YAl(BO3)2 [R-3] by r2SCAN+U ΔSCF, scaled to measurement => predicted lowest Ce³⁺ 4f → 5d excitation energy 3.82 eV
W3CoB3 [Cmcm] by r2SCAN => formation energy -0.42 eV per atom
Sr4MgZnPt6F36 [P1] by r2SCAN0 => volume per atom 14.3 Å³ per atom
Ta3W2Ni4 [R-3m] by r2SCAN => volumetric mass density 15.16 g/cm³, energy above the lowest-energy combination of other phases 106 meV per atom, E_coh 6.64 eV per atom, electronic density of states at the Fermi level N(EF) 0.82 per eV per atom